BaSr4Ca2 [No. 12] | r2SCAN | single-crystal elastic constant C44: 4.1 GPa | single-crystal elastic constant C55: 9.5 GPa | single-crystal elastic constant C66: 12.1 GPa | single-crystal elastic constant C15: 3.9 GPa | single-crystal elastic constant C25: -1.3 GPa | single-crystal elastic constant C35: -3.3 GPa
La2Fe2Ge2N [No. 12] | r2SCAN | single-crystal elastic constant C11: 192 GPa | single-crystal elastic constant C12: 38.2 GPa | single-crystal elastic constant C13: 37.4 GPa | single-crystal elastic constant C22: 159 GPa | single-crystal elastic constant C23: 81.1 GPa | single-crystal elastic constant C33: 118 GPa
Ca2Pt2Bi [No. 15] | r2SCAN | single-crystal elastic constant C46: 1.0 GPa
LuYSi2O7 [C2] | r2SCAN | single-crystal elastic constant C44: 83.9 GPa | single-crystal elastic constant C55: 89.9 GPa | single-crystal elastic constant C66: 57.3 GPa | single-crystal elastic constant C15: -21.1 GPa | single-crystal elastic constant C25: 41.9 GPa | single-crystal elastic constant C35: 15.3 GPa
CsTaI6 [No. 15] | r²SCAN+rVV10 | single-crystal elastic constant C11: 29.7 GPa | single-crystal elastic constant C12: 7.5 GPa | single-crystal elastic constant C13: 6.2 GPa | single-crystal elastic constant C22: 24.2 GPa | single-crystal elastic constant C23: 7.4 GPa | single-crystal elastic constant C33: 28.0 GPa
SrCr5Se8 [Cm] | r2SCAN | single-crystal elastic constant C46: 2.8 GPa
Pd5PtCu6 [Cmmm] | r2SCAN | single-crystal elastic constant C11: 286 GPa | single-crystal elastic constant C12: 84.5 GPa | single-crystal elastic constant C13: 168 GPa | single-crystal elastic constant C22: 286 GPa | single-crystal elastic constant C23: 168 GPa | single-crystal elastic constant C33: 204 GPa
SrMgPd4Sb2 [No. 166] | r2SCAN | single-crystal elastic constant C11: 146 GPa | single-crystal elastic constant C12: 88.9 GPa | single-crystal elastic constant C13: 51.5 GPa | single-crystal elastic constant C33: 80.7 GPa | single-crystal elastic constant C44: 23.2 GPa | single-crystal elastic constant C14: -6.0 GPa
CaLa4N4 [No. 87] | r2SCAN | single-crystal elastic constant C16: -4.8 GPa
Ba2CaAg2S4 [C2/m] | r²SCAN+rVV10 | single-crystal elastic constant C46: 2.9 GPa
KDyP4O12 [No. 15] | r2SCAN | single-crystal elastic constant C46: 8.3 GPa
C20H16Cl2N2O4Zn2 [No. 2] | r²SCAN+rVV10 | single-crystal elastic constant C45: 3.6 GPa | single-crystal elastic constant C46: -2.8 GPa | single-crystal elastic constant C56: -1.9 GPa